First-principles data

## Ca<sub>3</sub>Ti<sub>2</sub>O<sub>7</sub> (Cmc2<sub>1</sub>, no. 36)
HSEsol results
net moment: 0.00 μB/atom

## ScInS3 (Fddd)
HSE results
calculated least direct gap: 2.54 eV
calculated band gap with spin-orbit coupling: 2.36 eV